First-principles data

When AlNiRuMn in F-43m (+2.25% axial strain along [001] at fixed cross-section) is calculated with SevenNet-0 (machine-learned potential), the lowest optical-branch frequency at the BZ center (negative for an imaginary mode) is 119.2 cm^-1.

We ran r2SCAN on ordered SnS<sub>0.25</sub>Te<sub>0.75</sub> in R-3m (+2% uniaxial strain parallel to [11-20]) and found that its lowest optical-branch frequency at the BZ center (negative for an imaginary mode) is -80.54 cm^-1.

We ran PBEsol on Nb5Ag in Cmmm (+3% uniaxial strain along [100]) and found that its lowest optical-branch frequency at the BZ center (negative for an imaginary mode) is 89.89 cm^-1.

When Al<sub>2</sub>InAs<sub>2</sub>Sb in P3m1 is calculated with SevenNet-0 (machine-learned potential), the lowest optical-branch frequency at the BZ center (negative for an imaginary mode) is 46.09 cm^-1.

We ran PBEsol on AlGa<sub>6</sub>P<sub>3</sub>As<sub>4</sub> in R3m and found that its lowest optical-branch frequency at the BZ center (negative for an imaginary mode) is 36.78 cm^-1, its direction-averaged lattice contribution to the thermal conductivity at 300 K is 28.90 W/(m·K), its lattice contribution to the thermal conductivity normal to the c axis at 300 K is 32.83 W/(m·K), its κ<sub>L</sub> along the c axis at 300 K is 21.04 W/(m·K) and its directionally averaged lattice thermal conductivity at 300 K without isotope scattering is 29.55 W/(m·K).

We ran HSE06 on Bi<sub>4</sub>YLa<sub>3</sub> in Cmmm (+2.25% shear deformation between [100] and [001]) and found that its lowest optical-branch frequency at the BZ center (negative for an imaginary mode) is 46.93 cm^-1.

When In<sub>2</sub>Na<sub>2</sub>OSe<sub>3</sub> in C2 is calculated with MACE-MPA-0+D3(BJ) (machine-learned potential), the lowest optical-branch frequency at the BZ center (negative for an imaginary mode) is 54.33 cm^-1.

When Sn<sub>2</sub>SiC in P3m1 (+1% uniaxial strain parallel to [0001]) is calculated with PET-OMat-S (machine-learned potential), the lowest optical-branch frequency at the BZ center (negative for an imaginary mode) is 60.26 cm^-1.

When Zn<sub>2</sub>Cd<sub>3</sub>Se<sub>4</sub>Te in Cm (at a pressure of 4 GPa) is calculated with r2SCAN, the lowest optical-branch frequency at the BZ center (negative for an imaginary mode) is 30.40 cm^-1.

When GaMo<sub>2</sub>C in R3m is calculated with PBEsol, the lowest optical-branch frequency at the BZ center (negative for an imaginary mode) is 117.7 cm^-1, the basal-plane resistivity due to electron-phonon scattering at 300 K is 13.31 micro-ohm cm, the c-axis resistivity due to electron-phonon scattering at 300 K is 38.45 micro-ohm cm, the electron-phonon coupling parameter is 0.384 and the mean free path of electrons at 300 K is 6.720 nm.

We ran r2SCAN on CdK<sub>2</sub>GeCl<sub>6</sub> in R3 and found that its lowest optical-branch frequency at the BZ center (negative for an imaginary mode) is 16.48 cm^-1.

When AlGa<sub>3</sub>P<sub>2</sub>Sb<sub>2</sub> in Cmm2 (+4.5% axial strain along [001] at fixed cross-section) is calculated with SevenNet-0 (machine-learned potential), the lowest optical-branch frequency at the BZ center (negative for an imaginary mode) is 61.50 cm^-1.

When TiCu4 in I4/m is calculated with r2SCAN, the lowest optical-branch frequency at the BZ center (negative for an imaginary mode) is 163.4 cm^-1.

We ran GFN1-xTB (tight binding) on gallium phosphide (GaP) in P6<sub>3</sub>/mmc (at a pressure of 2 GPa) and found that its lowest optical-branch frequency at the BZ center (negative for an imaginary mode) is 41.64 cm^-1.

When VZrTi<sub>2</sub>Ge<sub>2</sub> in P-4m2 is calculated with PET-MAD-S 1.6 (machine-learned potential), the lowest optical-branch frequency at the BZ center (negative for an imaginary mode) is 109.7 cm^-1.

We ran rVV10 on InPd<sub>2</sub>Mg in Fm-3m (lattice fixed to that of TiPd<sub>2</sub>In) and found that its lowest optical-branch frequency at the BZ center (negative for an imaginary mode) is 108.6 cm^-1.

We ran r2SCAN on ordered GaP<sub>0.6</sub>As<sub>0.4</sub> in Imm2 and found that its lowest optical-branch frequency at the BZ center (negative for an imaginary mode) is 74.96 cm^-1, its direction-averaged lattice contribution to the thermal conductivity at 300 K is 36.52 W/(m·K) and its directionally averaged lattice thermal conductivity at 300 K without isotope scattering is 37.59 W/(m·K).

We ran PBEsol on Tl<sub>2</sub>GeS in I-42d and found that its lowest optical-branch frequency at the BZ center (negative for an imaginary mode) is 24.37 cm^-1.

When NiAgScMg in F-43m (lattice fixed to that of MgScPdNi) is calculated with PBEsol, the lowest optical-branch frequency at the BZ center (negative for an imaginary mode) is 114.9 cm^-1.

When L12 Ni<sub>3</sub>Cr in Pm-3m is calculated with SevenNet-l3i5 (machine-learned potential), the lowest optical-branch frequency at the BZ center (negative for an imaginary mode) is 167.3 cm^-1.

We ran AM05 on BSi<sub>2</sub>P in I-42d and found that its lowest optical-branch frequency at the BZ center (negative for an imaginary mode) is 196.3 cm^-1.

When AlRbTe<sub>2</sub> in I4/mcm is calculated with PBEsol, the lowest optical-branch frequency at the BZ center (negative for an imaginary mode) is 53.92 cm^-1, the direction-averaged lattice contribution to the thermal conductivity at 300 K is 1.569 W/(m·K), the lattice contribution to the thermal conductivity normal to the c axis at 300 K is 0.801 W/(m·K), the κ<sub>L</sub> along the c axis at 300 K is 3.104 W/(m·K) and the directionally averaged lattice thermal conductivity at 300 K without isotope scattering is 1.583 W/(m·K).

When MgO2 in Pa-3 (-3% biaxial strain in the (001) plane) is calculated with HISS, the lowest optical-branch frequency at the BZ center (negative for an imaginary mode) is 220.8 cm^-1.

We ran PBEsol on hexagonal gallium(III) sulfide ((0001) in-plane biaxial strain of +1%) and found that its lowest optical-branch frequency at the BZ center (negative for an imaginary mode) is 42.65 cm^-1, its direction-averaged optical dielectric constant is 6.189, its mean long-wavelength refractive index is 2.488 and its linear birefringence (e-ray index minus o-ray index) is 0.041. In experiments on unstrained Ga2S3 (β, monoclinic, Cc), the size of the birefringence is 0.0239 (single crystal). In experiments on unstrained Ga2S3 (γ, F-43m), the electronic permittivity is 5.8 (298 K, infrared reflectivity).

We ran PET-MAD-S 1.6 (machine-learned potential) on Ti<sub>5</sub>NbC<sub>6</sub> in P-3m1 (+3% axial strain along [0001] at fixed cross-section) and found that its lowest optical-branch frequency at the BZ center (negative for an imaginary mode) is 99.52 cm^-1.

We ran SevenNet-l3i5 (machine-learned potential) on VZrAs<sub>2</sub> in P6<sub>3</sub>mc (remark: not the ground state) and found that its lowest optical-branch frequency at the BZ center (negative for an imaginary mode) is 88.59 cm^-1.

When diniobium carbide (Nb<sub>2</sub>C) in P-3m1 ((10-10) in-plane biaxial strain of +0.8%) is calculated with HSE06, the lowest optical-branch frequency at the BZ center (negative for an imaginary mode) is 155.1 cm^-1.

We ran PET-OMat-S (machine-learned potential) on LaCa<sub>2</sub>Si<sub>6</sub> in P6/mmm and found that its lowest optical-branch frequency at the BZ center (negative for an imaginary mode) is 28.24 cm^-1.

When MgCd2Zn2Se5 in R3m is calculated with PBEsol, the lowest optical-branch frequency at the BZ center (negative for an imaginary mode) is 26.33 cm^-1.

We ran LDA on LuMgNO in P4/mmm and found that its lowest optical-branch frequency at the BZ center (negative for an imaginary mode) is 153.6 cm^-1.

We ran r2SCAN on Bi<sub>4</sub>Rh<sub>4</sub>Se<sub>3</sub>S in R3 (+0.8% uniaxial strain parallel to [11-20]) and found that its lowest optical-branch frequency at the BZ center (negative for an imaginary mode) is 78.99 cm^-1.

We ran EAM (force field) on Al<sub>3</sub>Ni<sub>5</sub> in Cmmm ((100) in-plane biaxial strain of +2%) (remark: doubtful: it relaxed to a cell whose proportions differ from the given one's by over 8%) and found that its lowest optical-branch frequency at the BZ center (negative for an imaginary mode) is 92.94 cm^-1.